With DD-RSH-CAM + a hydrogenic model with r2SCAN's band mass, we obtain for interstitial sodium in α-GeTe (R3m, no. 160) (remark: a lower state may be missing; spin-orbit coupling matters here, and is left out; this method missed its lab check) a transition level above valence band (+1/0) of 0.55 eV and a transition level below conduction band (+1/0) of 0.00 eV. With r2SCAN+rVV10//rev-vdW-DF2, we obtain for O-precovered Ru(0001) (11.8 O per nm²) with adsorbed CH3C(C)CHC (1.02 nm² cell) (remark: the same calculation in rev-vdW-DF2 missed its lab check on clean surfaces) a formation energy (against CH4(g) and H2(g)) of 6.30 eV and a change in adsorption energy from the clean surface (positive if weaker) of 2.04 eV. Calculations on the insertion reaction AlH(CH3)2 + SiCl2 → AlH(SiCl2CH3)(CH3) in the gas phase with PBE0-D3(BJ)//ωB97X-D3(BJ) yield a reaction enthalpy at 298 K of -168.9 kJ/mol. With transition-state theory with Eckart tunneling on ωB97M-V//ωB97X-D3(BJ), we obtain for the gas-phase ligand exchange Rh(cod)Cp + AlH3 → RhH(cod) + AlH2Cp (cod: 1,5-cyclooctadiene) (remark: not checked against measurements; in ωB97M-V at 300 °C it's limited by the products' separation, so only an upper bound; one step's saddle wasn't found in DFT) a log10 of the reaction probability per collision (100 °C, high-pressure limit) of -15.2, a log10 of the reaction probability per collision (200 °C, high-pressure limit) of -11.5, a log10 of the reaction probability per collision (300 °C, high-pressure limit) of -9.1 and a log10 of the reaction probability per collision (400 °C, high-pressure limit) of -7.4. Calculations on Si on Hf's site in HfO2 (Pca21) (charge +1, spin 1/2, about C1 symmetry, nucleus: Hf with 7 O at 2.10 to 2.24 Å, 3.62 Å from the atom with the most spin) with r2SCAN on HSE06 geometries (remark: the electron may be partly the host's own; the isotropic part lacks core polarization) yield an isotropic ¹⁷⁷Hf hyperfine coupling a of -9.26 MHz and an axial ¹⁷⁷Hf hyperfine coupling b (A∥ = a + 2b) of 0.21 MHz. Calculations on (cyclopentadienyl)tris(dimethylamido)hafnium adsorbed on a full inhibitor layer of pivalic acid (bound by tBuCOOH → C5H9O2* + ½ H2; 3.4 per nm²), less one molecule per cell, on Cu(111) (clean surface) (1.48 nm² cell) with optB88-vdW//r2SCAN+rVV10 (remark: not checked against measurements; the inhibitors move aside, over an unknown barrier) yield a molecular adsorption energy (negative if bound) of -1.39 eV. Calculations on the reaction Ru(tmm)(CO)3 → Ru(tmm)(CO)2* + CO (Ru(tmm)(CO)3 = tricarbonyl(trimethylenemethane)ruthenium) at a full inhibitor layer of acetic acid (bound by AcOH + OH* → C2H3O2* + H2O; 5.4 per nm²) on OH-terminated amorphous Al2O3 (7.2 OH nm⁻²) (1.11 nm² cell, gas at 10 Pa) with transition-state theory on HSE06-D3(BJ)//r2SCAN+rVV10 (remark: not checked against measurements; a higher saddle may lie on the way; a surface atom is drawn up, over an unknown barrier; an unconfirmed saddle; one patch of a glass that a learned potential made; the reference layer relaxed to a lower form; the slab has a lower form; with estimated vibrations) yield a log10 of the net rate per site in s⁻¹, ignoring competing reactions (150 °C) of -33.5, a log10 of the net rate per site in s⁻¹, ignoring competing reactions (250 °C) of -27.1 and a log10 of the net rate per site in s⁻¹, ignoring competing reactions (350 °C) of -22.8. With HSE06 on r2SCAN geometries, we obtain for an O atom (bonded to 2 In and 2 Zn; 3.08 Å from the defect) at interstitial H (charge +1; as a hydroxyl; nearest metals Zn at 2.4 Å, Zn at 2.5 Å, Zn at 2.6 Å, In at 2.7 Å and Zn at 2.8 Å) in amorphous In-Zn oxide (In:Zn = 1:3) (remark: such values missed their lab check; a learned potential made the glass; includes a lasting rearrangement of the glass) a quadrupole coupling C_Q of ¹⁷O of 2.17 MHz. Calculations on the gas-phase dissociative ionization e⁻ + GeMe3Cl → GeMe2Cl + CH3⁺ + 2 e⁻ with CCSD(T)//ωB97X-D3(BJ) (remark: not checked against measurements) yield a thermochemical threshold energy at 0 K of 13.28 eV. With r2SCAN+rVV10//rev-vdW-DF2, we obtain for Br-precovered Mo(110) (6.2 Br per nm²) with adsorbed CH2OH (1.12 nm² cell) (remark: the same calculation in rev-vdW-DF2 missed its lab check on clean surfaces) a formation energy (against CH4(g), H2O(g) and H2(g)) of 1.04 eV and a change in adsorption energy from the clean surface (positive if weaker) of 0.57 eV. With r2SCAN+rVV10, we obtain for the reaction [C2H5O]* + Hf(NMe2)4 → NMe2* + [C2H5O]Hf(NMe2)3 (Hf(NMe2)4 = tetrakis(dimethylamido)hafnium) at a full inhibitor layer of ethanol (bound by EtOH → C2H5O* + ½ H2; 6.7 per nm²), less one molecule per cell, on bare (100) face of TiN (1.78 nm² cell) (remark: not checked against measurements) a transition-state energy (relative to the separated reactants) of 1.54 eV and an activation barrier (from the adsorbed state) of 2.28 eV. Calculations on the reaction Hf(OiPr)4 → C12H27HfO4* + H* (by C-H scission; Hf(OiPr)4 = tetraisopropoxohafnium) on bare C54-TiSi2(001) (1.57 nm² cell, gas at 10 Pa) with transition-state theory on rev-vdW-DF2//r2SCAN+rVV10 (remark: this method missed its lab check on sticking probabilities; includes a rearrangement of the surface; the slab has a lower form; with estimated vibrations) yield a Arrhenius activation energy of the reaction from the adsorbed state (250 °C) of 0.90 eV and a log10 of the rate constant of the reaction from the adsorbed state in s⁻¹ (250 °C) of 3.4.